Crystal	Symmetry	Case	Functional	Remark	Result
hcp elemental ruthenium	-	neutral lattice vacancy (VRu), 36-site supercell, all Δμ = 0 relative to the elemental phases	GFN1-xTB (tight binding)	-	defect formation energy 0.82 eV
NbTi3C2Si2	No. 25	neutral Si-on-Nb antisite (SiNb), 32-atom supercell	DFT-PBEsol	-	largest shift of a host atom 0.280 Å
TiNiAl4	Amm2	(010) surface, 7.8 Å film	rSCAN	-	density of states within about 0.2 eV of the Fermi level 0.544 states/eV per atom
rhenium monosilicide(001) surface	No. 198	film 7.1 angstroms in thickness	r2SCAN+rVV10	doubtful: it includes the strain energy of another functional's geometry	surface energy 2.85 J/m²